Simulation summary

CsSrAsSe4 (Pnma) by HSE06 hybrid DFT -> calculated direct band gap 2.16 eV
HfNNb (P4/mmm) by DFT (PBEsol) -> incompressibility 234 GPa
BaNiO2 (P6/mmm) by r²SCAN+U -> incompressibility 89 GPa
C2Si3 (R3m) by r²SCAN+rVV10, from the optical spectrum -> free-carrier plasma energy 4.25 eV
Rb2GeH2 (P-1) by r2SCAN meta-GGA -> ρ_calc 2.23 g/cm^3, ΔE vs. competing phases 109 meV/atom, cohesive energy 2.14 eV/atom, density of states at the Fermi level 0.24 per eV per atom
B3NO11Si4 (P-6) by r2SCAN meta-GGA -> heat of formation -2.7 eV/atom
Sc6Zr2C6NH (Fm-3m) by DFT (PBEsol) -> modulus of rigidity (G) 126 GPa, E-modulus 306 GPa
O8SnZr3 (Pmmm) by G0W0 from r²SCAN (with r²SCAN's spin-orbit coupling added) -> calculated minimum direct band gap (G0W0+SOC) 4.58 eV, calculated G0W0+SOC direct–fundamental gap difference 0.00 eV
spinel S4Y2Zn by HSE06 hybrid DFT -> calculated band gap 1.6 eV
AlF5Sn (P21) by r2SCAN meta-GGA -> atomic volume 13 Å³/atom
Cs4HfSe4 (P-43n) by r²SCAN+rVV10 -> ρ_calc 4.50 g/cm^3, ΔE vs. competing phases -34 meV/atom, cohesive energy 3.85 eV/atom
CdO7Pt3 (R-3), (0001) surface plane by r2SCAN meta-GGA -> specific surface energy 0.3 J/m^2
AsCd2Sb (Pca21), temperature: 600, bands: hse06, carriers: electrons, doping: 19 by phonons at Γ and the response to a field (r²SCAN+rVV10) -> static dielectric constant used in AMSET 29.1, effective polar optical phonon energy 11 meV
MoSi (P-6m2) by r2SCAN meta-GGA -> atomic volume 15 Å³/atom
Mo4O13Tl2 (R3) by r²SCAN+U -> heat of formation -1.8 eV/atom
CaO2 (C2/c) by r²SCAN+rVV10 -> ρ_calc 3.28 g/cm^3, ΔE vs. competing phases -17 meV/atom, cohesive energy 4.86 eV/atom [experiment: CaO2 (I4/mmm): density 3.23 g/cm³]
F2Gd2O4TeY2 (R-3m) by HSE06 hybrid DFT -> calculated band gap 1.7 eV
IrSbTe (P213), (210) surface plane by r2SCAN meta-GGA -> specific surface energy 1.3 J/m^2
AgIn2LiTe4 (I-42m) by r2SCAN meta-GGA -> modulus of rigidity (G) 13 GPa, E-modulus 35 GPa
CuO3Ta (R-3) by r²SCAN+U -> heat of formation -2.3 eV/atom
Ge2In2O7 (Fd-3m), temperature: 300 by r2SCAN meta-GGA -> LTC in the direction of easiest heat flow at 300 K from the phonon Boltzmann equation at the r2SCAN level 2.60 W/m-K, isotropic average of the lattice thermal conductivity tensor at 300 K without isotopic disorder (phonon Boltzmann equation, r2SCAN meta-GGA) 2.62 W/m-K, proportion of heat-carrying phonon scattering due to four-phonon interactions in an r2SCAN BTE calculation at 300 K 19.0 %, mean free path above which phonons carry half of the heat at 300 K (Boltzmann transport, r²SCAN) 6.7 nm, BTE-calculated LTC along the a axis at 300 K using r2SCAN 2.60 W/m-K, κ_L along b at 300 K (r2SCAN, phonon BTE) 2.60 W/m-K
ErRu4Zr3 (Im-3m) by r2SCAN meta-GGA -> ρ_calc 9.96 g/cm^3, ΔE vs. competing phases 20 meV/atom, density of states at the Fermi level 0.26 per eV per atom
BaCd2Sb2 (Pnma), temperature: 600, bands: hse06, carriers: electrons, doping: 19 by perturbation theory (r²SCAN) -> ε_∞ (AMSET input) 14.9
AuS2Sb (C2/c), temperature: 300 by Boltzmann equation in PET-MAD, on a structure that the potential relaxed and DFT didn't -> direction-averaged lattice thermal conductivity at 300 K from the phonon BTE with a machine-learning interatomic potential 0.46 W/m-K, κ_L along the highest-κ_L direction (BTE, MLIP, 300 K) 0.71 W/m-K, lattice thermal conductivity along the least conductive direction at 300 K (BTE, machine-learned potential) 0.33 W/m-K, max/min LTC anisotropy at 300 K (MLIP-BTE) 2.13, isotopically pure mean κ_L at 300 K (MLIP, BTE) 0.46 W/m-K, MLIP-predicted mean relative line width of the phonon modes at 300 K from the Peierls-Boltzmann equation 3.40 %
Al2F7Ga (Pmc21), (100) surface plane by r2SCAN meta-GGA -> specific surface energy 0.4 J/m^2
Ba2MgAsP (Cmc21) by r²SCAN+rVV10 -> LTC in the direction of easiest heat flow at 300 K from the phonon Boltzmann equation at the r2SCAN level 3.16 W/m-K
PbBi6O12 (P-1) by r2SCAN meta-GGA -> atomic volume 15 Å³/atom
InS (P63/mmc) by r²SCAN+rVV10 -> heat of formation -0.7 eV/atom [experiment: InS (Pnnm): formation enthalpy -133.9 kJ/mol (298 K)]
Be2F8LiNa3 (P21/c) by r²SCAN, of the electrons alone, at long wavelengths -> birefringence 0.002, n 1.350
NiAlSi (Cmce) by r2SCAN meta-GGA -> heat of formation -0.4 eV/atom
Li2Se3Ta2Te (P3m1) by r2SCAN meta-GGA -> net spin moment 0.0 μB/atom
Bi2Rh2Sr (P4/nmm), (102) surface plane by r2SCAN meta-GGA -> WF 3.5 eV